DFT results

Calculations on the etch step (*Si)2SiBr2 + HBr(g) → (*Si)SiBr3 + *SiH (HBr breaking the Si-Si back bond; once the site has reacted with 1 HBr) on silicon (100)-(2×1) with a single bromine on each dimer atom (periodic surface cell, 1.18 nm² in area) with HSE06-D3(BJ)//r²SCAN+rVV10 (remark: not checked against measurements; includes the strain of a crowded layer) yield an E_ads before reaction (negative = bound) of -0.27 eV and an energy of reaction, separated reactants to product of -0.25 eV.
Calculations on a free-standing wire, 1.53 nm across and running along [110], of intermetallic IrAl (Pm-3m, #221) (wire stoichiometry Al29Ir29, 58 atoms in the 1D unit cell) with RPBE on rescaled r²SCAN geometries (remark: functionals differ widely on its moments; its moments gain little, and may vanish with more k-points) yield an electronic density of states at the Fermi energy, N(E_F) of 0.605 states/(eV atom).
Calculations on a vacancy of Se beside a vacancy of Se across the layer in free-standing monolayer SnSe (puckered) with r²SCAN+rVV10 + spin-orbit coupling (remark: the same atoms are lower as another defect; an unsure charge correction; such values missed their lab check) yield a double acceptor level (2−/−) above E_v of 1.23 eV, a double acceptor level (2−/−) below E_c of 0.07 eV and a defect level ε(-1/-2) with respect to the vacuum level of -3.42 eV.
With rev-vdW-DF2, we obtain for the SiI* + H* → HI* + Si* step on the Ni/Si-terminated (111) facet of NiSi a length of the breaking Si-I bond in the transition state of 3.29 Å, an I···H distance in the TS geometry (bond making) of 1.79 Å, a TS imaginary mode frequency with a frozen slab (absolute value) of 53 1/cm, a net Bader charge of the adsorbate at the transition state of -0.05 e and a ZPE difference between transition state and initial state of -0.10 eV.
With RPBE//rev-vdW-DF2, we obtain for the reaction Al(iPr-amd)Cl2* → Al(iPr-amd)Cl* + Cl* on Al/Ni-terminated NiAl(110) (iPr-amd: N,N'-diisopropylacetamidinate) an E_TS − E(gas-phase reactant) of 0.92 eV.
Calculations on an O atom (bonded to 1 Ga and 3 Zn; 3.01 Å from the defect) at an O vacancy holding one H (charge -1; as H on metal; the missing O was bonded to 1 In, 1 Ga and 1 Zn; nearest metals Zn at 1.5 Å, Ga at 1.6 Å, In at 2.4 Å, Ga at 3.1 Å and Zn at 3.3 Å) in amorphous oxide with a metal composition of In:Ga:Zn = 1:3:2 with r2SCAN meta-GGA (remark: such values missed their lab check; a learned potential made the glass; the structure isn't a minimum in HSE06; metals trap two of the electrons, and in HSE06 such forms are almost never as stable as charge +1) yield a ¹⁷O quadrupole coupling constant (C_Q) of -3.47 MHz and an electric-field-gradient (EFG) asymmetry η of 0.75.
With r2SCAN meta-GGA, we obtain for Si_Ru in ruthenium silicide (RuSi) (Pm-3m, #221) a defect relaxation volume (108-site supercell) of 3.3 Å³ and a Q_Bader(Si), antisite of -0.11 e.
With r²SCAN ΔSCF, we obtain for an O atom (neighbours Ga at 1.82 Å (which has 4 O), In at 2.13 Å (3 O), In at 2.20 Å (6 O); 2.95 Å from the defect) at an O vacancy holding one H (charge -1; as H on metal; the missing O was bonded to 2 In and 1 Zn; nearest metals Zn at 1.7 Å, In at 1.7 Å, In at 2.3 Å, Zn at 3.2 Å and In at 3.3 Å) in amorphous InGaZnO4 of low density (5.53 g/cm³) (remark: not checked against measurements; a learned potential made the glass; metals trap two of the electrons, and in HSE06 such forms are almost never as stable as charge +1; without the cell's charged background, about 0.2 eV higher per unit of positive charge) an O 1s binding energy relative to the average for oxygen in the defect-free film of -0.36 eV.
Calculations on bis(2,4-dimethylpentadienyl)ruthenium adsorbed on amorphous HfO2 with 6.7×10¹⁴ OH/cm² (1.19 nm² periodic slab, gas held at 10 Pa) with transition-state theory on optB88-vdW//r²SCAN+rVV10 (remark: not checked against measurements; one patch of a glass that a learned potential made) yield a base-10 logarithm of the equilibrium fractional coverage of the intact adsorbate at 250 °C, without reactions of -0.2.
With HSE06 on r²SCAN+rVV10 geometries, we obtain for an unsupported (110) slab of rutile TiO2 (space group P42/mnm) containing 2 cation layers (without adsorbed species) (remark: not checked against measurements) a surface energy per unit area (mean of both faces) of 0.38 J m⁻² and an absolute vacuum-level difference between the two surfaces of 0.00 eV.
Calculations on the reaction O-H* + CoCp2 → O-Co(C5H5)* + CpH (first ligand exchange) on hydroxylated (101) surface of α-cristobalite SiO2, 4.9 OH nm⁻², all single silanols (slab model with a 1.63 nm² lateral cell) with HSE06-D3(BJ)//r²SCAN+rVV10 (remark: r2SCAN+rVV10 missed its lab check on barriers; a higher saddle may lie on the way; a spin crossing wasn't calculated) yield a forward reaction barrier from the adsorbed state of 1.18 eV, an apparent activation energy (TS relative to the separated reactants) of 0.41 eV and an E_a,rev (from adsorbed products) of 0.67 eV.
Calculations on an O atom (bonded to 2 Ga and 1 Zn; 2.78 Å from the defect) at interstitial H (charge +1; as a hydroxyl; nearest metals Ga at 2.4 Å, Zn at 2.5 Å, Ga at 3.2 Å, In at 3.3 Å and In at 3.6 Å) in amorphous oxide with a metal composition of In:Ga:Zn = 1:1:2 with r2SCAN meta-GGA (remark: such values missed their lab check; a learned potential made the glass) yield a ¹⁷O quadrupole coupling constant (C_Q) of -4.56 MHz and an electric-field-gradient (EFG) asymmetry η of 0.49.
Calculations on a C atom (bonded to 3 H and O; one of 4 alike) of intact adsorbed Hf(OMe)4 on Ru(0001) slab with an ordered (2×2) overlayer of O adatoms in threefold hcp positions (¼ monolayer) (adsorbate coverage of 0.99 per nm²) with r²SCAN+rVV10 yield a smallest bonded C–H distance of 1.09 Å, a max. C-H bond distance of 1.10 Å, an interatomic distance between bonded C and O atoms of 1.40 Å and a z coordinate relative to the highest non-hydrogen atom of the slab without adsorbate of 2.4 Å.
With r2SCAN meta-GGA, we obtain for interstitial H next to interstitial O in HfZrO4 (Pc) (polar orthorhombic phase, Hf and Zr in alternate (001) planes, charge -3, C1 symmetry, local vibrational mode: the 3rd highest of 4) a harmonic wavenumber of 1004 1/cm, a harmonic frequency calculated in the 96-atom host supercell with one k-point of 1007 1/cm and a harmonic LVM frequency with the defect's ¹⁶O replaced by ¹⁸O of 1003 1/cm.
With LAK on r²SCAN geometries, we obtain for an In atom (with a share of the trapped electrons; neighbours O at 2.19, 2.20, 2.23 and 2.24 Å; nearest metal In at 2.99 Å; 1.92 Å from the defect) at an O vacancy holding one H (charge -1; as H on metal; the missing O was bonded to 3 In; nearest metals In at 1.8 Å, In at 1.9 Å, In at 2.1 Å, Ga at 3.5 Å and In at 3.7 Å) in amorphous oxide with a metal composition of In:Ga:Zn = 3:1:1 (remark: such values missed their lab check, which had only other elements; a learned potential made the glass; it may ionize in a larger cell; metals trap two of the electrons, and in HSE06 such forms are almost never as stable as charge +1) a QCC C_Q for In-115 of 329 MHz and an electric-field-gradient (EFG) asymmetry η of 0.77.
With r²SCAN on r²SCAN+rVV10 geometries, we obtain for a freestanding GaN thin film with (10-10) orientation and 6 cation layers derived from the wurtzite structure (P63mc) (in-plane lattice constants optimized, areas taken before relaxation, unpassivated) (remark: not checked against measurements) a surface energy per unit area (mean of both faces) of 1.86 J m⁻², an energy relative to bulk wurtzite (P63mc) of 320.4 meV per cation and an absolute vacuum-level difference between the two surfaces of 0.00 eV.